Relaxed structures from a DFT study of B on Si's site at the Si core of the 90° Shockley partial in SiC (F-43m)

They can include metastable forms and reference structures, such as a clean host or a free molecule. Learned potentials proposed many of the starting structures, and made any amorphous part.

The defect in the dipole's cell (BC288Si287, net moment 1 μB), relaxed in r2SCAN:
576
Lattice="15.0888 -15.1411 0.0158 16.9147 15.1411 -0.0209 0 0 12.3218" pbc="T T T"
C 15.697 -12.923 0.013
Si 17.442 -12.271 0.019
C 12.052 -10.417 0.012
C 17.385 -10.388 0.011
Si 13.834 -9.78 0.012
C 8.445 -7.876 0.018
C 13.825 -7.886 0.007
Si 15.608 -7.254 0.006
C 20.928 -5.381 0.004
Si 22.702 -4.789 0.02
Si 6.66 -4.624 0.013
C 22.755 -2.902 0.021
C 27.847 -2.922 0.006
C 6.663 -2.674 0.011
Si 2.883 -2.175 0.016
C 2.584 -0.294 0.031
Si 0.793 0.326 0.004
C 5.789 2.187 0.009
C 27.263 2.157 0.006
Si 29.039 2.828 -0.005
C 12.829 4.72 -0.003
C 18.149 4.74 -0.003
C 23.546 4.689 0.028
Si 25.35 5.336 0.005
Si 14.604 5.355 -0.003
Si 19.95 5.368 0.003
C 9.33 7.219 -0.003
C 14.626 7.239 0.002
C 19.978 7.275 0.001
Si 11.096 7.836 0.017
Si 16.396 7.883 -0.002
Si 21.773 7.921 0.007
C 11.08 9.703 0.045
C 16.367 9.773 -0.005
C 21.773 9.844 -0.002
Si 12.827 10.347 0.004
Si 18.135 10.416 -0.006
C 18.039 12.305 -0.013
Si 14.473 12.905 -0.017
B 5.598 0.586 0.063
Si 23.539 2.761 0.064
Si 24.525 -2.326 0.169
C 25.056 -0.501 0.606
C 26.591 -0.496 1.317
C 13.047 -12.937 1.549
C 20.016 -10.359 1.539
C 11.134 -7.892 1.55
C 16.49 -7.882 1.547
C 21.772 -7.884 1.538
Si 12.933 -7.259 1.548
Si 23.543 -7.301 1.548
Si 18.261 -7.249 1.545
C 12.974 -5.359 1.545
C 18.295 -5.368 1.541
Si 20.069 -4.752 1.543
Si 9.392 -4.684 1.529
Si 14.778 -4.733 1.542
C 20.152 -2.868 1.535
C 3.859 -2.777 1.549
C 9.466 -2.785 1.5
C 14.885 -2.842 1.54
Si 21.927 -2.272 1.55
Si 11.335 -2.181 1.524
Si 16.698 -2.207 1.532
Si 5.652 -2.054 1.524
C 22.171 -0.38 1.485
C 11.602 -0.3 1.504
C 16.926 -0.32 1.517
C 5.316 -0.161 1.47
Si 13.415 0.321 1.516
Si 18.753 0.313 1.492
Si 30.17 0.311 1.515
Si 8.265 0.471 1.508
C 3.231 2.247 1.546
C 13.605 2.205 1.526
C 18.951 2.202 1.522
C 8.386 2.319 1.518
Si 15.396 2.842 1.528
Si 20.788 2.81 1.53
Si 4.955 2.917 1.539
Si 10.153 2.885 1.525
C 15.479 4.729 1.536
C 20.842 4.717 1.54
C 26.241 4.668 1.54
C 10.198 4.75 1.532
Si 6.683 5.4 1.515
Si 11.966 5.355 1.539
Si 17.265 5.369 1.536
C 17.291 7.262 1.538
C 22.671 7.266 1.549
Si 13.741 7.861 1.543
Si 19.076 7.904 1.539
C 13.714 9.741 1.546
C 19.057 9.803 1.534
Si 15.465 10.392 1.535
Si 20.842 10.463 1.534
C 15.374 12.278 1.524
Si 17.114 12.933 1.525
C 16.883 14.824 1.524
Si 14.807 -12.294 1.555
C 14.734 -10.406 1.552
Si 11.131 -9.807 1.554
Si 16.5 -9.767 1.553
Si 7.548 -7.219 1.559
C 23.543 -5.451 1.556
C 7.566 -5.281 1.551
Si 25.293 -4.844 1.622
Si 26.968 -2.333 1.554
Si 3.439 0.368 1.553
Si 26.265 2.728 1.552
Si 22.651 5.339 1.566
C 11.98 7.223 1.552
C 25.266 -3 1.712
C 24.379 2.11 1.655
Si 23.919 0.233 1.867
Si 8.61 -2.12 3.047
C 9.095 -0.296 3.004
C 19.542 -0.333 3.049
C 29.279 -0.338 3.015
Si 21.337 0.271 3.014
Si 27.401 0.263 2.965
C 15.705 -12.924 3.096
Si 17.449 -12.277 3.105
C 12.049 -10.425 3.092
C 17.387 -10.396 3.095
Si 13.832 -9.785 3.091
Si 19.141 -9.755 3.091
C 8.443 -7.879 3.097
C 13.826 -7.891 3.087
C 19.13 -7.885 3.086
Si 15.609 -7.257 3.086
Si 20.894 -7.272 3.082
Si 10.243 -7.24 3.091
C 15.651 -5.368 3.081
C 20.906 -5.415 3.082
C 10.272 -5.322 3.085
Si 22.672 -4.847 3.089
Si 12.09 -4.713 3.085
Si 17.435 -4.735 3.08
Si 6.657 -4.614 3.088
C 22.679 -3.02 3.086
C 27.852 -2.906 3.101
C 12.177 -2.812 3.088
C 17.539 -2.848 3.073
C 6.654 -2.628 3.081
Si 2.885 -2.186 3.086
Si 14.023 -2.199 3.079
Si 19.328 -2.222 3.072
C 2.627 -0.298 3.092
C 14.242 -0.313 3.072
Si 0.821 0.327 3.075
Si 10.829 0.343 3.074
Si 16.073 0.322 3.062
Si 6.036 0.532 3.127
C 10.992 2.225 3.062
C 16.264 2.209 3.065
C 21.652 2.16 3.092
C 27.239 2.163 3.066
C 5.804 2.376 3.085
Si 12.766 2.845 3.07
Si 18.072 2.842 3.065
Si 29.029 2.817 3.064
Si 7.547 2.982 3.054
C 12.834 4.726 3.079
C 18.15 4.737 3.073
C 23.542 4.687 3.127
C 7.566 4.823 3.059
Si 25.349 5.332 3.087
Si 9.336 5.39 3.071
Si 14.607 5.358 3.077
Si 19.951 5.364 3.079
C 9.338 7.245 3.078
C 14.627 7.24 3.081
C 19.978 7.272 3.078
Si 11.106 7.84 3.098
Si 16.396 7.883 3.078
Si 21.773 7.918 3.084
C 11.093 9.694 3.126
C 16.366 9.772 3.075
C 21.77 9.845 3.075
Si 12.829 10.354 3.092
Si 18.133 10.413 3.072
C 18.039 12.303 3.063
Si 14.469 12.915 3.056
Si 23.528 2.761 3.183
Si 24.36 -2.349 3.265
C 23.845 -0.513 3.729
Si 8.107 0.513 4.326
C 22.304 -0.5 4.399
C 26.735 -0.382 4.549
C 13.035 -12.941 4.626
Si 14.804 -12.301 4.634
C 14.732 -10.411 4.633
C 20.022 -10.358 4.642
Si 11.149 -9.786 4.633
Si 16.5 -9.772 4.634
C 11.144 -7.881 4.628
C 16.489 -7.887 4.628
C 21.774 -7.872 4.626
Si 12.939 -7.254 4.625
Si 18.259 -7.253 4.626
Si 23.547 -7.285 4.635
Si 7.543 -7.223 4.636
C 12.98 -5.358 4.619
C 18.291 -5.375 4.622
C 23.547 -5.43 4.642
C 7.552 -5.288 4.631
Si 20.064 -4.765 4.621
Si 9.374 -4.67 4.63
Si 14.781 -4.732 4.619
C 20.139 -2.891 4.616
C 3.819 -2.82 4.625
C 14.891 -2.842 4.612
C 9.413 -2.747 4.635
Si 21.91 -2.328 4.607
Si 26.964 -2.274 4.631
Si 11.305 -2.159 4.643
Si 16.7 -2.205 4.611
Si 5.587 -2.127 4.624
C 16.922 -0.318 4.6
Si 3.436 0.345 4.645
Si 13.423 0.333 4.631
Si 18.731 0.317 4.591
Si 30.156 0.308 4.574
C 3.246 2.235 4.631
C 13.624 2.216 4.61
C 18.937 2.207 4.609
C 8.422 2.331 4.573
Si 15.41 2.845 4.609
Si 20.767 2.823 4.616
Si 26.335 2.808 4.638
Si 4.967 2.914 4.637
Si 10.182 2.901 4.601
C 15.486 4.733 4.615
C 20.834 4.725 4.624
C 26.276 4.713 4.623
C 10.208 4.765 4.608
Si 22.643 5.347 4.647
Si 6.689 5.412 4.607
Si 11.978 5.366 4.622
Si 17.268 5.367 4.615
C 11.986 7.232 4.635
C 17.289 7.258 4.617
C 22.664 7.267 4.63
Si 13.747 7.865 4.624
Si 19.071 7.892 4.619
C 13.721 9.74 4.625
C 19.043 9.787 4.613
Si 15.468 10.397 4.614
Si 20.823 10.433 4.615
C 15.378 12.287 4.602
Si 17.12 12.934 4.603
C 16.896 14.825 4.591
Si 25.304 -4.829 4.681
C 25.282 -2.976 4.738
C 5.191 -0.263 4.652
C 11.58 -0.275 4.669
C 24.553 2.143 4.74
Si 24.988 0.259 4.953
C 7.815 -0.285 6.004
Si 21.509 0.262 6.043
C 12.206 -2.831 6.148
Si 19.34 -2.219 6.146
Si 8.328 -2.141 6.107
C 14.298 -0.317 6.143
C 19.628 -0.335 6.092
C 29.365 -0.34 6.13
Si 16.09 0.323 6.139
Si 27.569 0.263 6.083
C 16.27 2.212 6.15
C 21.683 2.162 6.134
C 11.064 2.343 6.149
Si 18.072 2.845 6.149
Si 7.578 2.942 6.123
C 7.571 4.796 6.137
Si 9.339 5.387 6.148
C 18.042 12.304 6.149
Si 14.478 12.907 6.144
C 15.708 -12.926 6.177
Si 17.456 -12.283 6.182
C 12.053 -10.42 6.173
C 17.391 -10.396 6.175
Si 13.835 -9.782 6.172
Si 19.143 -9.741 6.173
C 8.442 -7.874 6.178
C 13.827 -7.888 6.166
C 19.136 -7.867 6.168
Si 15.61 -7.255 6.166
Si 10.245 -7.244 6.166
Si 20.905 -7.249 6.166
C 15.651 -5.365 6.16
C 20.929 -5.377 6.166
C 10.28 -5.334 6.154
Si 22.703 -4.787 6.181
Si 6.605 -4.684 6.175
Si 12.099 -4.722 6.157
Si 17.437 -4.733 6.16
C 22.756 -2.9 6.181
C 27.852 -2.918 6.168
C 6.529 -2.793 6.172
C 17.544 -2.843 6.152
Si 2.889 -2.188 6.177
Si 14.042 -2.2 6.151
C 2.639 -0.3 6.202
Si 0.824 0.324 6.17
Si 6.046 0.365 6.199
C 27.264 2.157 6.167
C 5.866 2.259 6.161
Si 23.539 2.76 6.224
Si 29.041 2.826 6.157
Si 12.817 2.895 6.153
C 18.148 4.737 6.157
C 23.544 4.688 6.189
C 12.863 4.761 6.162
Si 25.348 5.336 6.166
Si 14.625 5.377 6.159
Si 19.946 5.36 6.163
C 9.339 7.241 6.157
C 14.637 7.255 6.164
C 19.967 7.259 6.162
Si 11.105 7.85 6.178
Si 16.402 7.89 6.159
Si 21.757 7.896 6.168
C 11.085 9.713 6.206
C 16.369 9.778 6.156
C 21.736 9.798 6.159
Si 12.832 10.354 6.165
Si 18.135 10.415 6.154
Si 24.526 -2.325 6.329
Si 10.91 0.495 6.277
C 25.057 -0.5 6.767
Si 8.814 0.51 7.347
C 26.591 -0.495 7.477
C 9.425 -2.735 7.613
C 22.169 -0.379 7.646
C 8.443 2.323 7.64
C 13.05 -12.937 7.71
Si 14.811 -12.296 7.715
C 14.736 -10.408 7.712
C 20.028 -10.369 7.703
Si 11.131 -9.808 7.713
Si 16.502 -9.769 7.712
C 11.135 -7.895 7.706
C 16.491 -7.883 7.707
C 21.774 -7.879 7.702
Si 12.934 -7.261 7.705
Si 23.546 -7.294 7.71
Si 7.546 -7.221 7.723
Si 18.261 -7.248 7.707
C 12.979 -5.364 7.697
C 18.295 -5.367 7.702
C 23.545 -5.446 7.718
C 7.555 -5.284 7.713
Si 20.069 -4.751 7.705
Si 9.378 -4.664 7.671
Si 14.78 -4.733 7.699
C 20.152 -2.866 7.697
C 3.838 -2.804 7.724
C 14.893 -2.841 7.693
Si 21.926 -2.271 7.711
Si 26.969 -2.331 7.715
Si 11.353 -2.16 7.671
Si 16.704 -2.203 7.69
Si 5.624 -2.131 7.747
C 11.768 -0.307 7.714
C 16.94 -0.316 7.674
Si 13.508 0.323 7.699
Si 18.76 0.314 7.651
Si 30.18 0.311 7.676
Si 3.497 0.352 7.745
C 3.259 2.233 7.707
C 13.641 2.216 7.693
C 18.954 2.203 7.684
Si 26.265 2.728 7.713
Si 15.418 2.849 7.694
Si 20.789 2.81 7.691
Si 4.983 2.899 7.696
Si 10.194 2.945 7.683
C 15.491 4.737 7.699
C 20.842 4.716 7.702
C 26.24 4.669 7.7
C 10.215 4.794 7.697
Si 22.651 5.336 7.728
Si 6.691 5.406 7.677
Si 11.985 5.378 7.701
Si 17.271 5.371 7.698
C 11.989 7.241 7.715
C 17.292 7.263 7.7
C 22.668 7.262 7.711
Si 13.749 7.872 7.705
Si 19.073 7.898 7.701
C 13.719 9.749 7.708
C 19.048 9.794 7.698
Si 15.469 10.397 7.698
Si 20.83 10.441 7.699
C 15.381 12.283 7.687
Si 17.122 12.934 7.689
C 16.903 14.824 7.687
Si 25.295 -4.84 7.784
C 5.354 -0.245 7.828
C 24.378 2.11 7.816
C 25.267 -2.997 7.874
Si 23.918 0.234 8.028
C 9.113 -0.271 9.053
Si 27.401 0.263 9.123
Si 13.832 -9.784 9.25
Si 19.143 -9.759 9.248
C 13.825 -7.891 9.246
C 19.13 -7.887 9.246
Si 15.608 -7.256 9.245
Si 20.894 -7.274 9.244
Si 10.244 -7.239 9.241
C 15.65 -5.366 9.24
C 20.905 -5.416 9.245
C 10.276 -5.321 9.222
Si 12.097 -4.72 9.233
Si 17.435 -4.733 9.24
C 22.678 -3.02 9.248
C 12.199 -2.828 9.225
C 17.539 -2.845 9.235
Si 14.043 -2.199 9.232
Si 19.328 -2.22 9.234
Si 8.626 -2.1 9.189
C 14.311 -0.315 9.248
C 19.543 -0.331 9.213
C 29.278 -0.338 9.172
Si 0.832 0.328 9.244
Si 10.886 0.333 9.211
Si 16.108 0.322 9.233
Si 21.338 0.272 9.176
C 11.003 2.23 9.215
C 16.276 2.211 9.234
C 27.239 2.163 9.226
Si 12.777 2.849 9.229
Si 18.079 2.844 9.23
Si 29.029 2.817 9.223
Si 7.571 2.95 9.188
C 12.84 4.73 9.239
C 18.154 4.739 9.237
C 7.573 4.803 9.209
Si 25.35 5.332 9.248
Si 9.336 5.395 9.233
Si 14.612 5.361 9.238
Si 19.953 5.366 9.242
C 9.337 7.249 9.242
C 14.629 7.243 9.243
C 19.98 7.274 9.241
Si 16.398 7.886 9.24
Si 21.775 7.92 9.248
C 16.368 9.774 9.238
C 21.774 9.847 9.24
Si 18.136 10.415 9.238
C 18.044 12.306 9.233
Si 14.469 12.915 9.218
C 15.71 -12.924 9.255
Si 17.455 -12.279 9.259
C 12.048 -10.425 9.251
C 17.389 -10.397 9.252
C 8.444 -7.878 9.259
Si 22.672 -4.847 9.251
Si 6.663 -4.614 9.264
C 27.852 -2.906 9.262
C 6.664 -2.634 9.272
Si 2.892 -2.186 9.263
C 2.651 -0.297 9.273
C 21.652 2.161 9.255
C 5.828 2.345 9.252
Si 23.528 2.762 9.345
C 23.542 4.688 9.29
Si 11.106 7.842 9.261
C 11.093 9.695 9.288
Si 12.83 10.355 9.254
Si 24.359 -2.349 9.426
Si 6.055 0.508 9.472
C 23.844 -0.514 9.89
Si 8.21 0.496 10.488
C 22.303 -0.501 10.562
C 9.473 -2.781 10.75
C 26.733 -0.382 10.708
Si 30.149 0.308 10.731
C 8.404 2.328 10.723
C 16.882 14.826 10.745
C 13.033 -12.94 10.785
Si 14.801 -12.299 10.792
C 14.73 -10.409 10.791
C 20.02 -10.363 10.799
Si 11.149 -9.784 10.792
Si 16.497 -9.77 10.79
C 11.144 -7.879 10.784
C 16.487 -7.885 10.787
C 21.775 -7.886 10.786
Si 12.939 -7.254 10.785
Si 18.257 -7.252 10.784
Si 23.544 -7.291 10.799
Si 7.549 -7.219 10.801
C 12.98 -5.36 10.777
C 18.289 -5.374 10.782
C 23.545 -5.435 10.805
C 7.57 -5.282 10.795
Si 20.062 -4.765 10.782
Si 25.302 -4.832 10.843
Si 9.395 -4.681 10.772
Si 14.781 -4.733 10.779
C 20.138 -2.891 10.778
C 3.852 -2.789 10.801
C 14.892 -2.844 10.775
Si 21.909 -2.328 10.769
Si 26.962 -2.276 10.792
Si 11.344 -2.187 10.769
Si 16.702 -2.204 10.776
Si 5.632 -2.064 10.848
C 11.628 -0.307 10.781
C 16.933 -0.318 10.776
Si 13.443 0.322 10.777
Si 18.736 0.318 10.76
Si 3.427 0.363 10.839
C 3.236 2.246 10.79
C 13.613 2.207 10.773
C 18.941 2.209 10.774
Si 15.404 2.842 10.773
Si 20.769 2.826 10.78
Si 26.335 2.808 10.799
Si 4.962 2.912 10.791
Si 10.159 2.889 10.751
C 15.483 4.731 10.778
C 20.837 4.729 10.787
C 26.276 4.713 10.784
C 10.202 4.754 10.767
Si 6.689 5.393 10.762
Si 11.969 5.357 10.781
Si 17.268 5.368 10.778
Si 22.645 5.351 10.81
C 11.983 7.224 10.796
C 17.292 7.261 10.78
C 22.669 7.274 10.792
Si 13.743 7.86 10.785
Si 19.077 7.901 10.781
C 13.718 9.736 10.787
C 19.056 9.799 10.777
Si 15.466 10.395 10.776
Si 20.841 10.457 10.78
C 15.374 12.285 10.764
Si 17.115 12.935 10.766
C 25.28 -2.978 10.899
C 24.553 2.143 10.901
C 5.235 -0.179 11.017
Si 24.987 0.259 11.114
C 8.846 -0.234 12.179
Si 21.51 0.262 12.206
Si 27.565 0.262 12.243
Si 19.138 -9.738 12.329
C 19.134 -7.866 12.326
Si 20.904 -7.254 12.324
Si 10.248 -7.246 12.327
C 15.649 -5.365 12.323
C 10.285 -5.339 12.315
Si 12.101 -4.725 12.319
Si 17.435 -4.733 12.322
C 12.207 -2.835 12.313
C 17.542 -2.844 12.317
Si 14.038 -2.206 12.315
Si 19.339 -2.219 12.31
Si 8.57 -2.115 12.278
C 14.273 -0.321 12.314
C 19.63 -0.336 12.259
C 29.359 -0.341 12.289
Si 16.077 0.32 12.308
Si 10.745 0.354 12.282
C 10.966 2.227 12.299
C 16.262 2.209 12.313
C 21.684 2.162 12.296
Si 12.754 2.839 12.31
Si 18.068 2.846 12.311
Si 7.527 2.879 12.285
C 7.547 4.752 12.299
Si 9.322 5.356 12.309
